Relaxed structures from a DFT study of Zr substituting for Hf at the (011) twin boundary in monoclinic HfO2

They can include metastable forms and reference structures, such as a clean host or a free molecule. Learned potentials proposed many of the starting structures, and made any amorphous part.

A periodic cell (Hf79O160Zr), relaxed in r2SCAN:
240
Lattice="-3.3708 10.3634 -10.4455 3.3708 10.3634 10.4455 14.469 0 5.2227" pbc="T T T"
Zr -2.481 10.584 -8.925
O -0.749 9.505 -8.643
O -1.743 11.23 -7.006
O 3.366 11.227 -7.017
Hf -0.02 10.149 -6.741
Hf 5.091 10.15 -6.744
Hf 2.194 12.741 -6.308
O -1.195 8.636 -6.036
O 3.92 8.636 -6.036
O -1.195 13.82 -6.034
O 0.621 6.441 -5.333
O 0.622 11.623 -5.331
O 5.734 11.623 -5.333
O 1.115 9.111 -5.108
O 6.228 9.111 -5.108
O 1.116 14.293 -5.109
O 2.93 6.916 -4.405
O 2.931 12.097 -4.405
O 8.044 12.097 -4.406
Hf -0.458 7.993 -4.133
Hf 4.656 7.993 -4.133
Hf -0.458 13.175 -4.132
Hf 4.656 13.175 -4.133
Hf 1.758 5.403 -3.698
Hf 1.758 10.584 -3.696
Hf 6.872 10.584 -3.697
Hf 1.758 15.765 -3.697
O 3.484 9.506 -3.424
O 8.597 9.507 -3.425
O 3.484 14.688 -3.424
O 0.185 6.521 -2.722
O 5.299 6.521 -2.722
O 0.185 11.702 -2.72
O 5.298 11.702 -2.721
O 10.406 11.708 -2.715
O 0.185 16.883 -2.721
O 0.679 3.851 -2.498
O 0.68 9.032 -2.497
O 5.793 9.031 -2.497
O 10.896 9.022 -2.492
O 0.68 14.213 -2.497
O 5.793 14.213 -2.497
O 2.494 6.046 -1.795
O 7.608 6.045 -1.794
O 2.495 11.227 -1.794
O 7.607 11.226 -1.794
O 2.495 16.408 -1.794
Hf 4.221 4.97 -1.523
Hf 4.221 10.15 -1.522
Hf 9.333 10.149 -1.52
Hf 4.22 15.33 -1.522
Hf 1.323 2.381 -1.089
Hf 1.322 7.559 -1.086
Hf 6.436 7.559 -1.085
Hf 11.548 7.556 -1.085
Hf 1.322 12.74 -1.085
Hf 6.436 12.74 -1.086
Hf 11.548 12.742 -1.083
Hf 1.321 17.921 -1.087
O 3.05 3.457 -0.815
O 3.048 8.637 -0.813
O 8.16 8.636 -0.812
O 3.048 13.818 -0.813
O 8.162 13.817 -0.813
O 4.863 6.441 -0.11
O 9.976 6.44 -0.11
O 4.863 11.622 -0.11
O 9.976 11.621 -0.107
O 4.863 16.804 -0.11
O 0.244 3.931 0.113
O 5.359 3.931 0.114
O 0.244 9.111 0.114
O 5.357 9.111 0.114
O 10.471 9.111 0.117
O 0.244 14.291 0.114
O 5.358 14.293 0.114
O 10.471 14.293 0.115
O 0.236 19.465 0.107
O 2.061 1.745 0.816
O 2.059 6.916 0.817
O 7.172 6.916 0.817
O 12.286 6.915 0.818
O 2.059 12.097 0.817
O 7.172 12.097 0.818
O 12.284 12.1 0.821
O 2.059 17.28 0.818
O 7.172 17.279 0.817
Hf 3.79 2.816 1.09
Hf 8.897 2.811 1.09
Hf 3.785 7.993 1.09
Hf 8.898 7.993 1.091
Hf 3.785 13.174 1.09
Hf 8.898 13.174 1.09
Hf 3.788 18.352 1.089
Hf 0.887 5.402 1.526
Hf 6.001 5.404 1.526
Hf 11.113 5.401 1.526
Hf 0.887 10.584 1.526
Hf 6 10.584 1.526
Hf 11.113 10.584 1.527
Hf 0.886 15.764 1.525
Hf 6.001 15.764 1.526
Hf 11.113 15.766 1.526
O 2.614 4.327 1.798
O 7.726 4.325 1.799
O 12.839 4.324 1.799
O 2.612 9.506 1.799
O 7.726 9.506 1.799
O 12.84 9.507 1.798
O 2.613 14.688 1.798
O 7.726 14.688 1.798
O 12.839 14.689 1.799
O 4.427 1.339 2.502
O 9.54 1.339 2.501
O 4.428 6.521 2.502
O 9.541 6.521 2.502
O 4.427 11.702 2.501
O 9.54 11.702 2.503
O 4.428 16.882 2.501
O 9.54 16.883 2.501
O 10.035 3.85 2.726
O 4.923 3.851 2.726
O 4.922 9.032 2.726
O 10.035 9.032 2.727
O 4.922 14.212 2.726
O 10.035 14.213 2.726
O 4.927 19.393 2.727
O 10.034 19.395 2.725
O 1.624 6.047 3.428
O 6.737 6.046 3.429
O 11.85 6.046 3.429
O 1.623 11.227 3.428
O 6.736 11.227 3.429
O 11.849 11.226 3.43
O 1.623 16.408 3.429
O 6.737 16.408 3.429
O 11.849 16.409 3.429
Hf 3.349 4.968 3.702
Hf 8.462 4.968 3.702
Hf 13.575 4.969 3.701
Hf 3.349 10.15 3.701
Hf 8.462 10.15 3.702
Hf 13.576 10.149 3.702
Hf 3.349 15.331 3.701
Hf 8.462 15.331 3.702
Hf 13.575 15.331 3.701
Hf 10.678 2.377 4.137
Hf 5.564 7.559 4.137
Hf 10.678 7.559 4.138
Hf 5.564 12.74 4.137
Hf 10.677 12.74 4.138
Hf 5.566 17.922 4.137
Hf 10.676 17.922 4.136
O 7.29 3.455 4.41
O 12.402 3.457 4.41
O 2.176 8.637 4.41
O 7.29 8.637 4.411
O 12.404 8.636 4.41
O 2.176 13.818 4.409
O 7.29 13.817 4.41
O 12.403 13.817 4.41
O 12.398 19.001 4.41
O 14.214 1.265 5.105
O 3.991 6.441 5.113
O 9.105 6.441 5.113
O 14.218 6.441 5.113
O 3.991 11.622 5.112
O 9.104 11.622 5.114
O 14.218 11.622 5.113
O 9.104 16.803 5.113
O 14.218 16.801 5.113
O 9.6 3.93 5.337
O 4.486 9.111 5.337
O 9.599 9.111 5.338
O 4.486 14.293 5.337
O 9.599 14.292 5.337
O 6.301 6.915 6.04
O 11.414 6.915 6.04
O 6.3 12.097 6.041
O 11.414 12.097 6.041
O 11.412 17.278 6.04
Hf 13.139 2.813 6.312
Hf 2.913 7.993 6.312
Hf 8.026 7.993 6.313
Hf 13.14 7.993 6.313
Hf 2.913 13.174 6.312
Hf 8.026 13.174 6.313
Hf 13.14 13.174 6.313
Hf 13.137 18.353 6.313
Hf 10.242 5.402 6.749
Hf 5.128 10.584 6.748
Hf 10.242 10.584 6.749
Hf 10.241 15.764 6.749
O 11.968 4.325 7.022
O 6.854 9.506 7.022
O 11.967 9.506 7.021
O 6.855 14.689 7.02
O 11.967 14.687 7.021
O 8.669 6.52 7.724
O 13.783 6.521 7.724
O 3.556 11.702 7.722
O 8.669 11.702 7.725
O 13.782 11.701 7.724
O 13.782 16.879 7.723
O 14.279 3.852 7.948
O 4.05 9.031 7.947
O 9.163 9.031 7.949
O 14.277 9.031 7.948
O 9.164 14.213 7.948
O 14.277 14.212 7.948
O 10.979 6.045 8.652
O 5.864 11.227 8.654
O 10.978 11.226 8.652
Hf 12.705 4.968 8.924
Hf 7.59 10.149 8.924
Hf 12.704 10.149 8.924
Hf 12.704 15.331 8.924
Hf 9.807 7.559 9.359
Hf 14.92 7.559 9.36
Hf 9.806 12.74 9.36
Hf 14.92 12.74 9.36
O 6.417 8.637 9.634
O 11.532 8.636 9.632
O 11.532 13.817 9.632
O 13.347 6.44 10.335
O 8.233 11.622 10.336
O 13.346 11.622 10.335
O 8.728 9.111 10.559
O 13.841 9.111 10.559
O 13.841 14.293 10.559
O 15.656 6.915 11.263
O 10.542 12.097 11.263
O 15.656 12.096 11.262
Hf 12.268 7.993 11.535
Hf 9.37 10.584 11.972
Hf 14.483 10.584 11.971
O 11.097 9.507 12.243
O 16.209 9.506 12.244
O 15.22 11.228 13.873
Hf 16.944 10.148 14.144

A periodic cell (Hf107O216Zr), relaxed in r2SCAN:
324
Lattice="9.3556 -7.3571 0 5.9847 7.3571 0 -0.0218 0.1695 32.8333" pbc="T T T"
O 4.509 -2.856 0.895
O 9.623 -2.856 0.895
O 5.381 4.501 0.895
O 2.294 0.634 1.031
O 7.407 0.634 1.031
O 12.521 0.634 1.031
Hf 10.64 -4.722 1.058
O 7.003 -3.082 1.122
O 12.116 -3.082 1.122
Hf 6.197 -1.163 1.128
Hf 11.31 -1.163 1.128
Hf 6.398 2.635 1.058
Hf 11.512 2.635 1.058
O 7.874 4.275 1.122
Hf 7.068 6.194 1.128
O 8.765 -5.157 1.678
O 4.523 2.2 1.678
O 9.637 2.2 1.678
O 5.069 -0.381 2.564
O 10.182 -0.381 2.564
O 5.94 6.976 2.564
O 6.393 -4.834 2.882
Hf 8.137 -3.427 2.926
O 2.333 -1.319 2.905
O 7.447 -1.319 2.905
O 12.56 -1.319 2.905
O 2.151 2.523 2.882
O 7.264 2.523 2.882
Hf 3.894 3.93 2.927
Hf 9.008 3.93 2.926
Hf 3.446 0.708 3.109
Hf 8.559 0.708 3.109
Hf 13.673 0.708 3.109
O 4.755 -2.848 3.767
O 9.869 -2.848 3.767
O 5.627 4.509 3.767
O 8.673 -5.155 4.144
O 4.43 2.202 4.144
O 9.544 2.202 4.144
Hf 5.901 -1.21 4.418
Hf 11.014 -1.21 4.418
Hf 6.772 6.147 4.418
O 1.826 0.715 4.654
O 6.94 0.715 4.654
O 12.053 0.715 4.654
Hf 10.539 -4.609 4.806
O 7.037 -3.068 4.819
O 12.151 -3.069 4.819
Hf 6.297 2.748 4.806
Hf 11.411 2.748 4.806
O 7.908 4.289 4.819
O 4.125 -0.325 4.924
O 9.238 -0.325 4.924
O 14.351 -0.325 4.924
O 9.465 -3.846 6.369
O 6.534 -1.151 6.448
O 11.647 -1.151 6.448
O 5.223 3.511 6.369
O 10.337 3.511 6.369
O 7.405 6.206 6.448
Hf 3.022 0.342 6.514
Hf 8.136 0.342 6.513
Hf 13.249 0.342 6.514
O 6.598 -4.979 6.606
O 2.356 2.379 6.606
O 7.469 2.379 6.605
Hf 7.676 -3.019 6.875
Hf 12.789 -3.019 6.875
Hf 8.547 4.338 6.875
O 9.005 -6.425 7.423
O 4.763 0.932 7.423
O 9.877 0.932 7.423
O 3.706 -1.424 7.488
O 8.82 -1.424 7.488
O 13.933 -1.424 7.488
Hf 10.142 -4.853 8.117
Hf 5.9 2.504 8.117
Hf 11.014 2.504 8.117
O 6.11 -2.912 8.368
O 11.223 -2.913 8.368
Hf 5.473 -0.868 8.382
Hf 10.586 -0.868 8.382
O 6.981 4.445 8.368
Hf 6.344 6.489 8.382
O 1.926 0.617 8.492
O 7.039 0.617 8.491
O 12.153 0.617 8.492
O 8.381 -3.966 8.677
O 4.139 3.39 8.677
O 9.252 3.39 8.677
O 4.333 -0.228 9.957
O 9.447 -0.228 9.957
O 14.56 -0.228 9.958
O 10.788 -4.811 10.143
O 6.546 2.546 10.143
O 11.659 2.546 10.143
Hf 7.242 -3.327 10.252
Hf 12.355 -3.327 10.252
O 6.605 -1.281 10.267
O 11.718 -1.282 10.267
Hf 8.113 4.03 10.252
O 7.475 6.075 10.267
Hf 2.572 0.659 10.517
Hf 7.686 0.66 10.516
Hf 12.799 0.659 10.517
O 3.894 -2.77 11.147
O 9.007 -2.769 11.148
O 4.765 4.587 11.147
O 7.951 -5.126 11.21
O 3.709 2.231 11.211
O 8.823 2.232 11.211
Hf 5.038 -1.175 11.759
Hf 10.153 -1.175 11.759
Hf 5.91 6.181 11.76
O 1.002 0.783 12.029
O 6.116 0.784 12.028
O 11.229 0.784 12.029
Hf 9.692 -4.536 12.121
Hf 5.45 2.821 12.12
Hf 10.564 2.821 12.12
O 6.18 -3.043 12.186
O 11.294 -3.043 12.187
O 7.052 4.314 12.187
O 3.249 -0.348 12.266
O 8.366 -0.344 12.266
O 13.476 -0.348 12.266
O 8.588 -3.872 13.709
O 4.346 3.487 13.71
O 9.461 3.486 13.711
O 5.676 -1.126 13.815
O 10.79 -1.126 13.816
Hf 2.173 0.413 13.829
Hf 7.288 0.413 13.827
Hf 12.402 0.413 13.829
O 6.548 6.23 13.816
O 10.888 -4.911 13.979
O 6.645 2.446 13.979
O 11.758 2.447 13.98
Hf 6.814 -2.985 14.216
Hf 11.925 -2.984 14.217
Hf 7.684 4.371 14.217
O 8.283 -6.398 14.493
O 4.039 0.96 14.492
O 9.149 0.961 14.505
O 2.845 -1.348 14.868
O 7.96 -1.349 14.861
O 13.072 -1.347 14.868
Hf 9.269 -4.903 15.526
Hf 5.025 2.455 15.524
Hf 10.145 2.456 15.528
O 5.268 -2.874 15.729
O 10.379 -2.88 15.729
Hf 4.575 -0.769 15.709
Hf 9.689 -0.77 15.711
O 6.14 4.481 15.731
Hf 5.449 6.588 15.712
O 1.208 0.639 15.753
O 6.32 0.639 15.75
O 11.434 0.642 15.753
O 7.644 -3.815 16.069
O 3.404 3.543 16.069
O 8.517 3.539 16.072
O 3.951 0.964 16.958
O 9.066 0.952 16.978
O 14.179 0.967 16.959
Hf 6.52 -3.03 17.507
Hf 11.634 -3.038 17.509
O 5.711 -1.111 17.514
O 10.839 -1.117 17.503
Hf 7.394 4.326 17.509
O 6.587 6.245 17.513
O 10.424 -4.83 17.604
Hf 2.076 0.527 17.576
Hf 7.178 0.533 17.57
Hf 12.305 0.529 17.573
O 6.182 2.527 17.604
O 11.292 2.531 17.602
O 3.096 -1.338 17.739
O 8.199 -1.345 17.72
O 13.329 -1.334 17.737
O 7.661 -3.844 18.983
O 3.423 3.514 18.983
O 8.532 3.514 18.985
Zr 9.596 -0.959 19.249
Hf 4.49 -0.966 19.264
O 0.919 0.543 19.341
O 6.033 0.543 19.342
O 11.151 0.55 19.339
Hf 5.362 6.391 19.262
O 5.267 -2.933 19.397
O 10.386 -2.94 19.398
O 6.139 4.425 19.396
Hf 9.291 -4.913 19.502
Hf 5.049 2.446 19.504
Hf 10.163 2.448 19.503
O 3.542 0.864 19.722
O 8.655 0.874 19.741
O 13.771 0.863 19.723
O 2.916 -1.518 20.492
O 8.021 -1.517 20.495
O 13.147 -1.52 20.492
Hf 6.812 -3.09 20.852
Hf 11.928 -3.086 20.853
Hf 7.685 4.271 20.852
O 10.816 -4.982 21.061
O 6.573 2.377 21.062
O 11.688 2.375 21.061
Hf 2.088 0.324 21.166
Hf 7.2 0.325 21.17
Hf 12.317 0.323 21.166
O 5.638 -1.119 21.27
O 10.77 -1.122 21.278
O 6.517 6.237 21.27
O 8.445 -4.251 21.364
O 4.203 3.105 21.365
O 9.32 3.113 21.366
O 3.385 -0.02 22.692
O 8.5 -0.022 22.693
O 13.614 -0.02 22.692
O 6.142 -3.086 22.866
O 11.255 -3.09 22.868
O 7.013 4.271 22.867
Hf 9.682 -4.542 22.953
Hf 5.44 2.816 22.954
Hf 10.554 2.816 22.954
O 1.002 0.799 23.059
O 6.116 0.8 23.059
O 11.23 0.801 23.059
Hf 5.001 -1.158 23.276
Hf 10.117 -1.159 23.277
Hf 5.873 6.199 23.276
O 3.762 -2.708 23.68
O 8.875 -2.708 23.678
O 4.632 4.65 23.677
O 8.042 -5.081 24.077
O 3.8 2.276 24.077
O 8.913 2.276 24.076
Hf 2.57 0.729 24.516
Hf 7.684 0.729 24.517
Hf 12.797 0.73 24.516
O 6.575 -1.23 24.736
O 11.689 -1.23 24.736
O 7.447 6.127 24.736
Hf 7.242 -3.256 24.821
Hf 12.354 -3.257 24.821
Hf 8.112 4.101 24.821
O 10.793 -4.715 24.93
O 6.551 2.642 24.93
O 11.665 2.643 24.93
O 4.208 -0.373 25.099
O 9.323 -0.373 25.1
O 14.435 -0.374 25.099
O 8.488 -3.65 26.374
O 4.246 3.707 26.374
O 9.359 3.706 26.374
O 1.903 0.69 26.543
O 7.017 0.69 26.543
O 12.13 0.691 26.543
O 6.121 -2.794 26.737
O 11.235 -2.795 26.737
Hf 5.455 -0.768 26.651
Hf 10.569 -0.768 26.652
O 6.992 4.563 26.737
Hf 6.326 6.59 26.651
Hf 10.126 -4.754 26.956
Hf 5.884 2.603 26.956
Hf 10.998 2.604 26.956
O 8.896 -6.301 27.395
O 4.654 1.056 27.395
O 9.768 1.057 27.395
O 3.822 -1.317 27.795
O 8.936 -1.317 27.796
O 14.049 -1.317 27.796
Hf 7.695 -2.866 28.196
Hf 12.809 -2.866 28.196
Hf 8.566 4.491 28.196
O 6.58 -4.824 28.414
O 2.338 2.533 28.414
O 7.452 2.533 28.414
Hf 3.014 0.518 28.519
Hf 8.128 0.518 28.519
Hf 13.241 0.518 28.519
O 1.442 -0.938 28.606
O 6.555 -0.937 28.606
O 11.669 -0.937 28.606
O 9.309 -4.006 28.78
O 5.067 3.351 28.78
O 10.181 3.352 28.78
O 4.252 0.23 30.107
O 9.365 0.23 30.107
O 14.479 0.231 30.107
O 7.051 -2.904 30.202
O 12.165 -2.904 30.201
O 7.923 4.453 30.202
Hf 10.608 -4.348 30.306
Hf 6.366 3.009 30.306
Hf 11.48 3.009 30.306
O 1.88 0.957 30.411
O 6.993 0.957 30.411
O 12.107 0.957 30.411
Hf 5.882 -0.936 30.619
Hf 10.995 -0.936 30.619
Hf 6.753 6.421 30.619
O 4.665 -2.504 30.975
O 9.778 -2.504 30.975
O 5.536 4.854 30.975
O 9.159 -4.887 31.753
O 4.917 2.47 31.753
O 10.03 2.47 31.753
Hf 3.406 0.888 31.97
Hf 8.519 0.888 31.97
Hf 13.632 0.888 31.97
O 6.668 -4.567 32.128
O 2.316 -1.092 32.073
O 7.43 -1.092 32.073
O 12.543 -1.092 32.073
O 2.426 2.79 32.128
O 7.539 2.79 32.128
Hf 8.207 -3.057 32.208
Hf 3.965 4.3 32.208
Hf 9.078 4.3 32.208
O 5.036 -0.18 32.485
O 10.149 -0.18 32.485
O 5.907 7.177 32.485

A periodic cell (Hf107O216Zr), relaxed in r2SCAN:
324
Lattice="9.3556 -7.3571 0 5.9847 7.3571 0 -0.0218 0.1695 32.8333" pbc="T T T"
O 5.771 -2.643 0.167
O 10.884 -2.644 0.168
O 6.642 4.712 0.167
Hf 8.844 -5.69 0.51
O 8.15 -3.582 0.503
O 2.848 0.265 0.478
O 7.962 0.265 0.478
O 13.076 0.265 0.478
Hf 4.6 1.667 0.512
Hf 9.714 1.668 0.511
O 3.907 3.774 0.505
O 9.021 3.775 0.503
Hf 4.147 -1.552 0.703
Hf 9.261 -1.551 0.704
Hf 5.019 5.805 0.704
O 10.566 -5.105 1.374
O 6.323 2.251 1.372
O 11.439 2.252 1.369
O 5.131 -0.055 1.74
O 10.246 -0.054 1.738
O 6.003 7.302 1.739
Hf 6.602 -3.472 2.013
Hf 11.714 -3.472 2.014
Hf 7.473 3.885 2.013
O 2.528 -1.543 2.251
O 7.641 -1.543 2.251
O 12.756 -1.543 2.253
O 7.738 -5.326 2.418
Hf 1.885 0.49 2.4
Hf 6.998 0.491 2.4
Hf 12.114 0.491 2.398
O 3.495 2.03 2.418
O 8.609 2.031 2.416
O 4.827 -2.582 2.522
O 9.942 -2.578 2.525
O 5.699 4.777 2.525
O 10.163 -6.108 3.966
O 7.235 -3.406 4.046
O 12.346 -3.408 4.047
O 5.922 1.25 3.966
O 11.038 1.253 3.963
O 8.106 3.95 4.046
Hf 3.723 -1.916 4.104
Hf 8.833 -1.915 4.106
Hf 4.592 5.44 4.106
O 3.056 0.12 4.203
O 8.171 0.122 4.203
O 13.283 0.122 4.206
Hf 8.376 -5.274 4.467
Hf 4.133 2.08 4.467
Hf 9.248 2.085 4.465
O 5.464 -1.325 5.019
O 10.57 -1.323 5.031
O 6.328 6.032 5.028
O 9.522 -3.681 5.076
O 5.278 3.674 5.08
O 10.396 3.678 5.078
Hf 1.486 0.245 5.709
Hf 6.599 0.245 5.709
Hf 11.711 0.247 5.705
O 6.813 -5.163 5.969
Hf 6.174 -3.121 5.977
Hf 11.282 -3.127 5.976
O 2.568 2.188 5.964
O 7.679 2.186 5.961
Hf 7.041 4.23 5.974
O 2.623 -1.642 6.088
O 7.739 -1.638 6.094
O 12.849 -1.643 6.09
O 9.09 -6.209 6.278
O 4.839 1.133 6.273
O 9.96 1.153 6.267
O 5.028 -2.49 7.549
O 10.125 -2.515 7.556
O 5.896 4.856 7.554
O 2.127 0.291 7.739
O 7.241 0.289 7.742
O 12.358 0.289 7.732
Hf 7.941 -5.583 7.842
Hf 3.699 1.769 7.843
Hf 8.807 1.774 7.835
O 7.315 -3.534 7.884
O 12.412 -3.542 7.866
O 8.17 3.815 7.865
Hf 3.266 -1.6 8.109
Hf 8.382 -1.587 8.122
Hf 13.502 -1.604 8.106
O 9.543 -0.016 8.748
O 5.461 2.321 8.749
O 9.675 -5.009 8.789
O 4.406 -0.03 8.799
O 14.639 -0.031 8.786
O 10.561 2.335 8.76
Hf 10.849 -3.434 9.349
Hf 5.728 -3.432 9.352
Hf 6.606 3.91 9.357
O 6.812 -1.482 9.624
O 11.93 -1.475 9.623
O 7.671 5.87 9.616
Hf 1.036 0.553 9.713
Hf 6.145 0.552 9.715
Hf 11.269 0.558 9.677
O 6.867 -5.316 9.772
O 2.633 2.05 9.781
O 7.751 2.036 9.789
O 3.946 -2.593 9.855
O 9.148 -2.456 9.929
O 4.812 4.74 9.862
O 9.268 -6.194 11.295
O 10.12 1.095 11.3
O 5.033 1.209 11.305
O 6.364 -3.386 11.392
O 11.462 -3.388 11.412
Hf 2.848 -1.875 11.417
Hf 13.099 -1.872 11.423
O 7.226 3.95 11.41
Hf 7.931 -1.886 11.457
O 2.223 0.166 11.564
O 7.319 0.163 11.588
O 12.441 0.167 11.567
Hf 7.512 -5.26 11.789
Hf 3.268 2.085 11.807
Hf 8.363 2.078 11.821
O 4.684 -1.323 12.129
O 5.587 6.022 12.109
O 8.68 -3.685 12.333
O 9.525 3.698 12.42
O 4.384 3.742 12.48
O 9.607 -1.33 12.637
Hf 0.597 0.174 13.124
Hf 5.695 0.182 13.136
Hf 10.911 0.258 13.105
Hf 10.377 -3.166 13.306
O 6.938 -1.667 13.331
O 12.032 -1.619 13.328
O 1.711 2.168 13.305
O 6.841 2.22 13.323
O 11.944 2.241 13.305
Hf 6.13 4.31 13.339
O 7.88 5.714 13.345
Hf 5.213 -3.035 13.366
O 8.32 -6.099 13.637
O 4.088 1.283 13.664
O 9.238 1.251 13.698
O 4.653 -1.263 14.594
O 5.532 6.072 14.568
Hf 7.221 -5.297 15.099
O 8.965 -3.556 15.066
O 6.437 -3.37 15.141
O 11.551 -3.366 15.062
Hf 7.835 -1.711 15.132
Hf 12.987 -1.729 15.116
O 12 0.278 15.126
Hf 2.974 2.066 15.129
Hf 8.084 2.056 15.112
O 7.311 3.986 15.122
Hf 2.766 -1.722 15.161
O 1.765 0.278 15.193
O 6.861 0.281 15.153
O 4.703 3.785 15.307
O 9.838 3.79 15.258
O 9.756 -1.231 15.543
O 8.37 -6.091 16.552
O 4.115 1.262 16.585
O 9.182 1.267 16.613
Hf 10.277 -3.06 16.794
Hf 5.234 -3.206 16.884
O 6.859 -1.659 16.926
O 11.983 -1.723 16.9
Hf 6.079 4.169 16.873
O 7.666 5.672 16.929
O 11.081 -5.105 16.954
O 6.825 2.184 16.987
O 11.948 2.167 16.953
Hf 10.793 0.145 17.066
Hf 0.655 0.227 17.108
Hf 5.767 0.227 17.133
O 4.353 -1.365 17.404
O 5.229 6.004 17.422
O 8.633 -3.69 17.865
O 9.713 -1.371 18.001
O 9.566 3.643 17.992
O 4.504 3.599 18.061
Hf 7.494 -5.311 18.421
Hf 3.252 2.069 18.443
Hf 8.391 2.064 18.461
O 7.298 0.143 18.687
O 12.403 0.147 18.654
O 2.172 0.151 18.652
Hf 2.81 -1.9 18.764
Hf 7.945 -1.901 18.824
Zr 13.014 -1.906 18.774
O 6.324 -3.381 18.853
O 11.473 -3.398 18.883
O 7.229 4.001 18.871
O 9.189 -6.37 18.955
O 4.927 0.918 18.969
O 10.091 1.068 18.958
O 4.074 -2.323 20.298
O 4.947 5.05 20.316
O 9.09 -2.489 20.389
Hf 11.259 0.579 20.523
O 2.618 2.019 20.477
O 7.721 2.042 20.479
O 12.854 2.041 20.462
Hf 1.031 0.575 20.558
Hf 6.148 0.576 20.561
O 7.696 5.915 20.649
O 11.908 -1.454 20.663
O 6.81 -1.45 20.667
Hf 5.72 -3.413 20.884
Hf 10.834 -3.422 20.888
Hf 6.585 3.954 20.887
O 5.357 2.398 21.324
O 9.632 -4.987 21.377
O 10.491 2.39 21.352
O 9.573 0.009 21.578
O 14.708 0.02 21.633
O 4.492 0.02 21.651
Hf 3.275 -1.53 22.119
Hf 8.388 -1.545 22.14
Hf 13.491 -1.528 22.119
O 8.159 3.871 22.35
Hf 7.942 -5.521 22.424
O 7.275 -3.495 22.374
Hf 3.702 1.839 22.425
Hf 8.818 1.836 22.415
O 3.053 3.869 22.358
O 2.141 0.373 22.538
O 7.253 0.378 22.542
O 12.363 0.377 22.532
O 4.929 -2.6 22.702
O 10.065 -2.577 22.72
O 5.803 4.762 22.707
O 9.168 -5.953 23.99
O 4.938 1.42 23.984
O 10.038 1.39 23.979
O 2.613 -1.57 24.152
O 7.726 -1.573 24.161
O 12.843 -1.566 24.157
O 6.814 -5.067 24.35
Hf 6.158 -3.034 24.259
Hf 11.282 -3.029 24.266
O 2.577 2.295 24.345
O 7.692 2.299 24.34
Hf 7.034 4.328 24.257
Hf 1.476 0.339 24.562
Hf 6.59 0.34 24.561
Hf 11.707 0.337 24.56
O 5.368 -1.211 25.02
O 10.491 -1.213 25.041
O 6.245 6.145 25.029
O 9.63 -3.586 25.385
O 5.391 3.774 25.387
O 10.497 3.77 25.378
Hf 8.395 -5.136 25.801
Hf 4.156 2.223 25.8
Hf 9.266 2.218 25.797
O 3.045 0.267 26.026
O 8.156 0.266 26.027
O 13.272 0.266 26.031
Hf 8.831 -1.751 26.124
Hf 3.716 -1.749 26.119
Hf 4.59 5.609 26.124
O 7.255 -3.21 26.214
O 12.374 -3.209 26.217
O 8.128 4.149 26.214
O 10.019 -6.258 26.391
O 5.776 1.097 26.39
O 10.892 1.102 26.387
O 4.95 -2.047 27.713
O 10.062 -2.049 27.719
O 5.822 5.313 27.718
O 7.759 -5.171 27.813
O 3.517 2.186 27.811
O 8.629 2.186 27.808
Hf 1.958 0.742 27.911
Hf 7.071 0.742 27.911
Hf 12.184 0.742 27.91
O 2.58 -1.311 28.017
O 7.694 -1.312 28.017
O 12.807 -1.312 28.02
Hf 6.587 -3.204 28.223
Hf 11.701 -3.203 28.225
Hf 7.458 4.154 28.222
O 10.491 -4.774 28.6
O 6.247 2.584 28.596
O 11.36 2.584 28.597
O 0.511 0.203 29.365
O 5.623 0.203 29.363
O 10.736 0.203 29.362
Hf 4.108 -1.382 29.571
Hf 9.222 -1.382 29.574
Hf 4.98 5.976 29.574
O 8.134 -3.355 29.68
O 3.131 0.518 29.732
O 8.244 0.519 29.731
O 13.357 0.519 29.732
O 3.893 4.002 29.681
O 9.005 4.001 29.678
Hf 8.903 -5.324 29.81
Hf 4.662 2.032 29.809
Hf 9.775 2.033 29.808
O 5.737 -2.448 30.092
O 10.851 -2.447 30.095
O 6.609 4.91 30.093
O 10.277 -4.96 31.359
O 6.037 2.398 31.355
O 11.149 2.397 31.355
O 7.665 -5.178 31.549
O 2.971 -1.461 31.469
O 8.083 -1.461 31.47
O 13.198 -1.461 31.471
Hf 1.957 0.535 31.486
Hf 7.071 0.536 31.487
Hf 12.185 0.536 31.487
O 3.424 2.179 31.549
O 8.538 2.179 31.549
Hf 6.878 -3.254 31.563
Hf 11.992 -3.254 31.564
Hf 7.749 4.103 31.563
O 0.082 0.092 32.11
O 5.196 0.095 32.111
O 10.309 0.093 32.109
